First-principles data

r2SCAN on HSE06 geometries run on c-Si, Pt-B pair (Pt_Si–B_Si), charge 0, spin 1/2, about C3v symmetry, nucleus: Si with 4 Si at 2.35 to 2.38 Å, 7.83 Å from the atom with the most spin, mean of 3 alike finished: Voronoi atomic spin population ρ = 0.010 electrons
ωB97M(2)//PBE0-D3(BJ) run on gas-phase reaction Zr(OtBu)4 + H2O → Zr(OH)(OtBu)3 + tBuOH (remark: not checked against measurements; the saddle lies below the separated products; the reactants first form a complex; the barrier from the reactants' complex may be much higher) finished: single-step enthalpy barrier at 298 K from separated reactants = -8.2 kJ mol⁻¹
r2SCAN+rVV10//rev-vdW-DF2 run on reaction 6 RuSi(s) + Ru3(CO)12(g) → 6 SiO2(s) + 9 Ru(s) + 12 C(s) (remark: this method missed its lab check, putting depositions too far uphill) finished: electronic energy of reaction = -29.82 eV, reaction Gibbs energy at 200 °C with all gaseous species at partial pressures of 1 bar = -26.29 eV, reaction Gibbs energy at 300 °C with all gaseous species at partial pressures of 1 bar = -25.62 eV, reaction Gibbs energy at 400 °C with all gaseous species at partial pressures of 1 bar = -24.93 eV
transition-state theory on rev-vdW-DF2//r2SCAN+rVV10 run on methylated a-SiO2 representing SiOCH, with surface densities of 2.8 nm⁻² for Si-CH3 and 1.4 nm⁻² for OH, reaction Ru(tmm)(CO)3 → Ru(tmm)(CO)2* + CO (Ru(tmm)(CO)3 = tricarbonyl(trimethylenemethane)ruthenium) at a full inhibitor layer of bis(dimethylamino)dimethylsilane (bound by SiMe2(NMe2)2 + H* → SiC4H12N* + C2H7N; 0.7 per nm²), A = 1.45 nm², P = 10 Pa (remark: not checked against measurements; from a constrained structure, not a true saddle; one patch of a glass that a learned potential made; the constraint may raise the top; the slab may have a lower form; with estimated vibrations) finished: common logarithm of the net per-site reaction rate in s⁻¹ at 150 °C, competition from other reactions ignored = -28.4, common logarithm of the net per-site reaction rate in s⁻¹ at 250 °C, competition from other reactions ignored = -23.1, common logarithm of the net per-site reaction rate in s⁻¹ at 350 °C, competition from other reactions ignored = -19.4